Sc6IrRh3Cu2 (Cm) | LDA (remark: doubtful: it includes the strain energy of another functional's geometry) | mixing energy relative to Sc3Ir2Cu and Sc3Rh2Cu in the Cmmm structure: -2.876 meV atom⁻¹